DFT results

## ScCuS2 (P3m1)
HSE06 results
density: 3.893 g/cm^3
average nearest-neighbor distance: 2.361 angstrom
a-axis lattice constant: 3.742 angstrom
length of lattice vector c: 6.074 angstrom
average nearest-neighbor distance at the 6-coordinate Sc site: 2.593 angstrom
experiment: a = 3.729, c = 6.099 Å (trigonal)

## InZn2Sn (Fm-3m)
r²SCAN results
cell volume per atom: 21.1 A^3/atom